crystal, space group, system, method, remark, result
ordered In0.25Al0.75Sb, "P3m1, No. 156", carriers: holes, "full matrix elements in PBEsol, on HSE06's bands", -, full-matrix-element hole mobility 610 cm²/Vs
cupric molybdate, "P-1, No. 2", -, r2SCAN+U, -, largest site-resolved magnetic moment 0.72 μB; saturation magnetization 0.00 T; min(E_non-FM) − EFM -2 meV per magnetic atom
TaRhGe, "F-43m, No. 216", -, r2SCAN+rVV10, -, volume 17.3 Å³/atom
AgBiTi2O6, R3, -, optB86b-vdW, -, ΔHf -2.27 eV per atom
Li2PtAg2, R-3m, -, rev-vdW-DF2, -, ΔHf -0.30 eV per atom
ordered Ge0.75Si0.25O2, "Cmmm, No. 65", -, DFT-HSE06, -, calculated band gap 4.51 eV
ordered Al2Se0.5S2.5, "C2, No. 5", -, "r2SCAN with the gap of HSE06, with independent particles", -, film k at 532 nm 0.00; refractive index n of the film at 532 nm 2.72
Be2PH, "R-3m, No. 166", -, DFT-r2SCAN, -, volume 12.1 Å³/atom
SiAs5, "P2/m, No. 10", -, r2SCAN+rVV10, -, volume 24.5 Å³/atom
Mg2Zn3Ga, P63/mmc, (11-20) surface, DFT-r2SCAN, -, work function φ 4.22 eV
MgNi2Ge, "Fm-3m, No. 225", -, DFT-r2SCAN, -, incompressibility 144 GPa
ZnNi2SeO6, "R-3, No. 148", temperature: 300, Boltzmann equation in r2SCAN+U, -, "mean relative phonon linewidth at 300 K (r2SCAN+U) 1.9 %; relative contribution of phonon coherences to the lattice thermal conductivity at 300 K (BTE, r2SCAN+U) 5.34 %"
Mg2Be2TiN4, "R-3m, No. 166", -, DFT-HSE06, with a line 97% as strong at 749 cm⁻¹, position of the strongest Raman peak (HSE06) 507 cm⁻¹
CaPbCu2SnTe4, P1, -, r2SCAN+rVV10, -, ΔHf -0.57 eV per atom
LBO (LBO), -, -, DFT-r2SCAN, -, shear modulus μ 49 GPa; tensile modulus 125 GPa
Ca3Sc4O8, P4332, -, DFT-r2SCAN, -, "lowest principal plasma energy 2.81 eV; plasma frequency anisotropy ωp,mid/ωp,max along the principal axes 1; solar-weighted absorptance of a planar surface 55 %; visible light transmittance of a film 10 nm thick 96 %; localized surface plasmon resonance quality factor −ε1/ε2 at 633 nm 0.06; R(633 nm) 20 %"
Cu2BeSiSe4, "I-42m, No. 121", -, "AMSET without the carriers' screening of phonons (r2SCAN's bands fitted to HSE06's, with spin-orbit coupling)", -, "POP share of the total hole scattering rate at 600 K (pure crystal) 96 %; p-type power factor anisotropy at 600 K (AMSET, best-axis peak over worst-axis value at the same doping) 1.2; maximum p-type power factor along the best axis at 600 K from AMSET 18.8 μW/(cm K²); electrical conductivity σ computed with AMSET for 10¹⁹ cm⁻³ hole doping at 600 K 47 S/cm; μh (p = 10¹⁹ cm⁻³, 600 K, AMSET) 29 cm²/Vs"
Cu3AgP8, "Pc, No. 7", -, DFT-HSE06, -, calculated band gap 1.47 eV
BiTaO4, C2/c, -, r2SCAN+rVV10, -, incompressibility 100 GPa
Ba2Al3BS8, "Pm, No. 6", -, DFT-HSE06, -, calculated band gap 4.40 eV
ScHf2B2N2, "R-3m, No. 166", -, optB86b-vdW, -, ΔHf -1.63 eV per atom
SmNiBN, "P4/nmm, No. 129", -, "phonons alone in r2SCAN, at 300 K", -, electron MFP at 300 K from r²SCAN 5.9 nm
Ag4Ni2TeO7, "C2, No. 5", -, r2SCAN+U, -, magnetic moment 0.00 μB per atom
Dy3ScAlS7, "P6_3, No. 173", spin-unpolarized, r2SCAN+rVV10, -, volume 23.4 Å³/atom